First-principles data

Crystal & Symmetry & System & Functional & Mean atomic volume [Å³ per atom] \\
\hline
Cd2Hg4STe5 & P3m1 & +1% uniaxial strain along [1-100] & SOGGA & 32.5 \\
Pb2Ge3Si3 & Pm & - & PET-OMAD-S (machine-learned potential) & 25.3 \\
monoclinic InBiTe3 & P21/m, monoclinic & - & BLYP+D3 & 37.8 \\
orthorhombic AuLaSrSTe2 & Cmcm, orthorhombic & +1.6% biaxial strain parallel to (001) & PBEsol & 28.5 \\